compound & symmetry & functional & result \\
\hline
K2TlRhF6 & Fm-3m, no. 225 & DFT-r2SCAN & Rh 4d orbital occupancy per atom 7.1; DOS-weighted average of E − E_VBM over occupied Rh 4d states -1.65 eV; F 2p orbital occupancy per atom 5.6; DOS-weighted average of E − E_VBM over occupied F 2p states -4.24 eV \\
BaPdIn4 & Pmma & DFT-r2SCAN & Ba 5p orbital occupancy per atom 5.9; occupied Ba 5p band centre relative to E_F -14.16 eV; Pd 4d orbital occupancy per atom 9.3; occupied Pd 4d band centre relative to E_F -3.55 eV; In 5s orbital occupancy per atom 1.2; occupied In 5s band centre relative to E_F -5.36 eV \\
ZrTi5Ru4 & P4/mmm, no. 123 & DFT-r2SCAN & Zr 4d orbital occupancy per atom 3.4; occupied Zr 4d band centre relative to E_F -1.31 eV; Ti 3d orbital occupancy per atom 2.8; occupied Ti 3d band centre relative to E_F -2.32 eV; Ru 4d orbital occupancy per atom 7.4; occupied Ru 4d band centre relative to E_F -2.95 eV \\
NbGa2Al & I-4m2, no. 119 & DFT-r2SCAN & Al 3p orbital occupancy per atom 2.0; occupied Al 3p band centre relative to E_F -4.36 eV \\
Fe3Te2 & Ibam, no. 72 & r2SCAN+rVV10 & Fe 3d orbital occupancy per atom 6.7; occupied Fe 3d band centre relative to E_F -2.83 eV; Te 5s orbital occupancy per atom 1.9; occupied Te 5s band centre relative to E_F -11.88 eV; Te 5p orbital occupancy per atom 4.5; occupied Te 5p band centre relative to E_F -3.65 eV \\
YAgIn & P63/mmc & DFT-r2SCAN & Y 4d orbital occupancy per atom 2.0; occupied Y 4d band centre relative to E_F -2.12 eV; Ag 4d orbital occupancy per atom 9.7; occupied Ag 4d band centre relative to E_F -5.17 eV; In 5s orbital occupancy per atom 1.2; occupied In 5s band centre relative to E_F -5.94 eV \\
Ca3PtGa3Sn2 & P-62m, no. 189 & DFT-r2SCAN & Sn 5s orbital occupancy per atom 1.5; occupied Sn 5s band centre relative to E_F -7.18 eV; Sn 5p orbital occupancy per atom 3.5; occupied Sn 5p band centre relative to E_F -1.91 eV \\
EuPt4Ag & F-43m, no. 216 & DFT-r2SCAN & Ag 4d orbital occupancy per atom 9.9; occupied Ag 4d band centre relative to E_F -4.25 eV \\
CsNdP4O12 & P21 & DFT-r2SCAN & O 2p orbital occupancy per atom 5.0; DOS-weighted average of E − E_VBM over occupied O 2p states -2.67 eV \\
PtAl3 & Cmcm, no. 63 & DFT-r2SCAN & Pt 5d orbital occupancy per atom 9.0; occupied Pt 5d band centre relative to E_F -4.90 eV; Al 3p orbital occupancy per atom 2.1; occupied Al 3p band centre relative to E_F -4.24 eV \\
LiTl3Te2 & Ibam & r2SCAN+rVV10 & Tl 6s orbital occupancy per atom 1.8; DOS-weighted average of E − E_VBM over occupied Tl 6s states -5.29 eV; Tl 6p orbital occupancy per atom 1.2; Te 5s orbital occupancy per atom 1.7; DOS-weighted average of E − E_VBM over occupied Te 5s states -10.69 eV; Te 5p orbital occupancy per atom 4.5 \\
ScNiSi & Pnma, no. 62 & DFT-r2SCAN & Sc 3d orbital occupancy per atom 1.9; occupied Sc 3d band centre relative to E_F -2.32 eV; Ni 3d orbital occupancy per atom 8.9; occupied Ni 3d band centre relative to E_F -2.31 eV; Si 3p orbital occupancy per atom 3.3; occupied Si 3p band centre relative to E_F -3.23 eV \\